PBEsol on HSE06 geometries predicts that a vacant Ti site (Va_Ti) in tetragonal strontium titanium trioxide in I4/mcm (charge -3, spin 1/2, about C1 symmetry, nucleus: Sr with 12 O at 2.44 to 2.97 Å, 2.44 Å from the atom with the most spin, mean of 2 alike) (remark: this charge is never the stable one; some of the distortion may be the host's own; the isotropic part lacks core polarization) has an isotropic ⁸⁷Sr hyperfine coupling constant of 2.56 MHz and a ⁸⁷Sr anisotropic hyperfine coupling b (A∥ = a + 2b) of -0.24 MHz.